{"formula": "Li5Lu3Pd8", "sg": "Pm-3m", "xc": "a learned potential, quasi-harmonic to first order, on a structure that the potential relaxed and DFT didn't", "linear thermal expansion coefficient αc at 300 K calculated with a machine learning interatomic potential [ppm/K]": 15.2}
{"formula": "Rh6MnLi4P6", "sg": "No. 229", "xc": "a learned potential, quasi-harmonic to first order, on a structure that the potential relaxed and DFT didn't", "linear thermal expansion coefficient αc at 300 K calculated with a machine learning interatomic potential [ppm/K]": 9.8}
{"formula": "ReRhPt", "sg": "Pnma", "xc": "a learned potential, quasi-harmonic to first order, on a structure that the potential relaxed and DFT didn't", "linear thermal expansion coefficient αc at 300 K calculated with a machine learning interatomic potential [ppm/K]": 5.9}
{"formula": "NZP-type rubidium zirconium phosphate", "xc": "a learned potential, quasi-harmonic to first order, on a structure that the potential relaxed and DFT didn't", "linear thermal expansion coefficient αc at 300 K calculated with a machine learning interatomic potential [ppm/K]": 2.0, "measured": "linear thermal expansion coefficient -0.36 10⁻⁶/K (rhombohedral, NaZr2(PO4)3 type, 293 to 1273 K, average linear coefficient)"}
{"formula": "Cu3NiP2", "sg": "No. 224", "xc": "a learned potential, quasi-harmonic to first order, on a structure that the potential relaxed and DFT didn't", "linear thermal expansion coefficient αc at 300 K calculated with a machine learning interatomic potential [ppm/K]": 14.7}
{"formula": "Laves phase Ir3Mg2Si", "xc": "a learned potential, quasi-harmonic to first order, on a structure that the potential relaxed and DFT didn't", "linear thermal expansion coefficient αc at 300 K calculated with a machine learning interatomic potential [ppm/K]": 5.4}
{"formula": "Sr3BAsO3", "sg": "No. 194", "xc": "a learned potential, quasi-harmonic to first order, on a structure that the potential relaxed and DFT didn't", "linear thermal expansion coefficient αc at 300 K calculated with a machine learning interatomic potential [ppm/K]": 15.7}
{"formula": "GaPd3", "sg": "No. 140", "xc": "a learned potential, quasi-harmonic to first order, on a structure that the potential relaxed and DFT didn't", "linear thermal expansion coefficient αc at 300 K calculated with a machine learning interatomic potential [ppm/K]": 8.3}